DFT results

When monoclinic As2 Ga2 In2 P1 Sb1 (C2) is calculated with DFT-PBE, the smallest first-neighbour distance of antimony is 2.665 Å and the maximum first-shell Sb–neighbour separation r$_{max}$ is 2.822 Å.
We ran DFT-PBEsol on In3PAsSb (Cm) and found that its smallest first-neighbour distance of antimony is 2.771 Å and its maximum first-shell Sb–neighbour separation r$_{max}$ is 2.804 Å.
We ran DFT-PBEsol on monoclinic As4 Ga5 Sb1 (Cm) and found that its smallest first-neighbour distance of antimony is 2.589 Å and its maximum first-shell Sb–neighbour separation r$_{max}$ is 2.624 Å.
When MnZnSb2O7 (C2) is calculated with DFT-PBE, the smallest first-neighbour distance of antimony is 1.917 Å and the maximum first-shell Sb–neighbour separation r$_{max}$ is 2.092 Å.
We ran DFT-PBE on NbSbO5 (Cc) and found that its smallest first-neighbour distance of antimony is 1.944 Å and its maximum first-shell Sb–neighbour separation r$_{max}$ is 2.079 Å.
We ran r2SCAN+D3(BJ) on monoclinic Bi3 Sb1 Te6 (Pm) and found that its smallest first-neighbour distance of antimony is 2.957 Å and its maximum first-shell Sb–neighbour separation r$_{max}$ is 3.246 Å.
When monoclinic Al1 In1 Sb2 (Cm) is calculated with DFT-PBEsol, the smallest first-neighbour distance of antimony is 2.647 Å and the maximum first-shell Sb–neighbour separation r$_{max}$ is 2.828 Å.
We ran PBE+D3(BJ) on monoclinic S3 Sb4 Se3 (Pm) and found that its smallest first-neighbour distance of antimony is 2.498 Å and its maximum first-shell Sb–neighbour separation r$_{max}$ is 3.288 Å.
When rhombohedral Au3 Ba2 O8 Sb3 (R32) (at 5 gigapascals) is calculated with DFT-PBE (remark: doubtful), the smallest first-neighbour distance of antimony is 2.180 Å.
We ran DFT-r2SCAN on monoclinic Al1 Ga1 Sb2 (C2/m) and found that its smallest first-neighbour distance of antimony is 2.803 Å and its maximum first-shell Sb–neighbour separation r$_{max}$ is 3.320 Å.
We ran DFT-PBEsol on monoclinic B2 In1 N2 Sb1 (Cm) and found that its smallest first-neighbour distance of antimony is 2.297 Å and its maximum first-shell Sb–neighbour separation r$_{max}$ is 2.297 Å.
We ran DFT-PBEsol on monoclinic Ge2 Sb2 Se2 Te3 (Cm) and found that its smallest first-neighbour distance of antimony is 2.829 Å and its maximum first-shell Sb–neighbour separation r$_{max}$ is 3.089 Å.
When beta-Sb$_{2}$Te$_{3}$ (C2/m) is calculated with PBE+D3(BJ), the smallest first-neighbour distance of antimony is 2.883 Å and the maximum first-shell Sb–neighbour separation r$_{max}$ is 3.293 Å.
We ran DFT-PBE on trigonal As3 In6 P1 Sb2 (P3m1) ((0001)-plane biaxial strain: +2.4%, cell clamped out of plane) (remark: doubtful: the k-mesh, or the interpolation on it, may be too coarse) and found that its smallest first-neighbour distance of antimony is 3.149 Å and its maximum first-shell Sb–neighbour separation r$_{max}$ is 3.192 Å.